crystal & symmetry & case & theory & remark & Y 3d XPS chemical shift vs. the equivalent site in the defect-free crystal [eV] & Y 3d XPS chemical shift vs. the mean of all yttrium sites in the defect-free crystal [eV] \\
\hline
cubic yttrium sesquioxide & Ia-3 & substitutional Hf impurity at the Y site, charge +1, on the Y site with 6 O at 2.25 to 2.33 Å, atom: Y with 6 O at 2.26 to 2.37 Å, 3.5 Å from the defect & PBEsol ΔSCF on r2SCAN geometries & such values missed their lab check, which had only other elements & 0.35 & 0.43 \\